| Formula | Symmetry | Case | Functional | Density of states within about 0.2 eV of the Fermi energy [states/eV per atom] |
|---|---|---|---|---|
| layered LiMoO2 | #166 | (10-10) surface, 4.0 Å thick film | HSE06 | 0.115 |
| FeCo5Al6 | #65 | (010) surface, 12.0 Å thick film | GGA-PBEsol | 0.749 |